Computed values

| Formula | Space group | Case | Functional | Remark | Highest zone-center phonon frequency [cm⁻¹] |
|---|---|---|---|---|---|
| CsRbSn$_{2}$O$_{3}$ | R$\bar{3}$m | - | PBEsol | without LO-TO splitting | 673 |
| TaVCu6Zn4 | I4/mmm | at 10 GPa | r²SCAN | without LO-TO splitting | 307 |